[HISS] orthorhombic Cu5Ag in Cmmm, (010)-oriented surface, slab thickness = 21.9 Å (remark: doubtful): DOS near E_F (about ±0.2 eV) = 0.183 states/eV per atom
[r²SCAN+D3(BJ)-ATM] Sr2Zn6Ga3 in P-62m, (10-10) surface, 20.0 Å film: DOS near E_F (about ±0.2 eV) = 0.378 states/eV per atom
[LDA] tetragonal GaRhSr in P4/nmm, (101)-oriented surface, slab thickness = 3.7 Å (remark: doubtful): DOS near E_F (about ±0.2 eV) = 0.524 states/eV per atom
[HSE] tetragonal Ir5Mo4Mg in P4/mmm: DOS near E_F (about ±0.2 eV) = 0.408 states/eV per atom
[GGA-PBEsol] La3GeN in P4/mbm, (100) surface, 10.5 Å film: DOS near E_F (about ±0.2 eV) = 0.802 states/eV per atom
[r²SCAN] Ti4IrCo in P4/mmm, (101) surface, 11.5 Å film: DOS near E_F (about ±0.2 eV) = 0.708 states/eV per atom, spin polarisation near the Fermi level = 0.89 %, largest on-site spin moment = 1.282 μ_B
[HSE] tetragonal FeTaTi2 in P4/mmm, (110)-oriented surface, slab thickness = 8.4 Å: DOS near E_F (about ±0.2 eV) = 0.684 states/eV per atom
[GGA-PBEsol] monoclinic VNb2Se4 in C2/m, (010)-oriented surface, slab thickness = 3.4 Å (remark: not the ground state): DOS near E_F (about ±0.2 eV) = 0.742 states/eV per atom, spin polarisation near the Fermi level = 48.15 %, largest on-site spin moment = 2.096 μ_B
[rVV10] monoclinic TaHf2SSe5 in Cm, two-dimensional structure, number of layers: 2: DOS near E_F (about ±0.2 eV) = 0.341 states/eV per atom
[r²SCAN] tetragonal Cu2AgPt in P4/mmm, (110)-oriented surface, slab thickness = 3.9 Å (remark: doubtful): DOS near E_F (about ±0.2 eV) = 0.404 states/eV per atom
[GGA-PBEsol] rhombohedral PdBa2Ge in R3m, (11-20)-oriented surface, slab thickness = 6.7 Å: DOS near E_F (about ±0.2 eV) = 1.124 states/eV per atom
[r²SCAN] Cr2W, slab cut parallel to the (10-10) plane, around 8 Å in thickness: DOS near E_F (about ±0.2 eV) = 1.019 states/eV per atom